Calculated properties

* monoclinic KO2SrTl (No. 12): HSE06+D3(BJ) volume 19.8 Å³/atom
* Cu2In2SSe3 (C2): DFT (PBEsol) shear modulus (Hill average) 23.59 GPa, Young's modulus (Hill average) 63.25 GPa, Poisson's ratio (Hill average) 0.341, longitudinal speed of sound in a polycrystal 4.174 km/s, transverse speed of sound in a polycrystal 2.052 km/s, elastic Debye temperature 240.6 K